According to r2SCAN meta-GGA, CaRhGa (No. 62) has a V$_{zz}$ at the Ga nucleus of 4.42 ×10²¹ V/m², an asymmetry parameter η of the Ga EFG tensor of 0.59, a Ga quadrupolar coupling magnitude of 18.3 MHz and a Ga NQR frequency ν$_{NQR}$ (highest line) of 9.64 MHz.

At the r2SCAN meta-GGA level, orthorhombic calcium metagermanate perovskite shows a V$_{zz}$ at the Ca nucleus of -2.27 ×10²¹ V/m², an asymmetry parameter η of the Ca EFG tensor of 0.76, a Ca quadrupolar coupling magnitude of 2.24 MHz, a Ca NQR frequency ν$_{NQR}$ (highest line) of 0.450 MHz, a V$_{zz}$ at the Ge nucleus of 0.37 ×10²¹ V/m² and an asymmetry parameter η of the Ge EFG tensor of 0.55.

According to r2SCAN meta-GGA, Y$_2$ZnTiO$_6$ (No. 14) has a V$_{zz}$ at the Ti nucleus of 1.41 ×10²¹ V/m², an asymmetry parameter η of the Ti EFG tensor of 0.89, a Ti quadrupolar coupling magnitude of 8.41 MHz and a Ti NQR frequency ν$_{NQR}$ (highest line) of 1.65 MHz.

At the r2SCAN meta-GGA level, La$_2$Ga$_3$Si (No. 25) shows a V$_{zz}$ at the Si nucleus of -2.13 ×10²¹ V/m² and an asymmetry parameter η of the Si EFG tensor of 0.34.